First-principles data

Q: What does PET-OMat-S (machine-learned potential) give for a Sn_Al center (site 1 of 2) in ordered Sc0.375In0.25Al0.375N [#10] (1 in 6)?
A: The substitution energy is 3.7 eV.

Q: What does LDA give for C substituting for Ge (site 2 of 4) in SnSi2Ge3 [P-4m2] (1 in 12)?
A: The substitution energy is 1.8 eV.